Simulation summary

BaV₃O₈ (#11) by the RPA on the spins' coupling (on r²SCAN+U's orbitals) (remark: too small to rank the orders) => E_AFM − EFM (RPA) -1 meV per magnetic atom
BaNd2NiO5 (Immm) by the RPA on the spins' coupling (on r²SCAN+U's orbitals) => E_AFM − EFM (RPA) -52 meV per magnetic atom, superexchange interaction via one bridging anion in the random-phase approximation -26.0 meV
CaCrO(PO₄) (#15) by the RPA on the spins' coupling (on r²SCAN+U's orbitals) => E_AFM − EFM (RPA) -36 meV per magnetic atom, superexchange interaction via one bridging anion in the random-phase approximation -18.1 meV
CaV₄O₉ (#85) by the RPA on the spins' coupling (on r²SCAN+U's orbitals) => E_AFM − EFM (RPA) -8 meV per magnetic atom
CoSeO4·5H2O (P-1) by the RPA on the spins' coupling (on r²SCAN+U's orbitals) (remark: too small to rank the orders) => E_AFM − EFM (RPA) 0.0 meV per magnetic atom
CdCrO(PO₄) (#15) by the RPA on the spins' coupling (on r²SCAN+U's orbitals) => E_AFM − EFM (RPA) -30 meV per magnetic atom, superexchange interaction via one bridging anion in the random-phase approximation -15.1 meV
RbBaMnO₄ (#62) by the RPA on the spins' coupling (on r²SCAN+U's orbitals) (remark: too small to rank the orders) => E_AFM − EFM (RPA) -2 meV per magnetic atom
FeAs₂O₆ (#162) by the RPA on the spins' coupling (on r²SCAN+U's orbitals) (remark: too small to rank the orders) => E_AFM − EFM (RPA) -3 meV per magnetic atom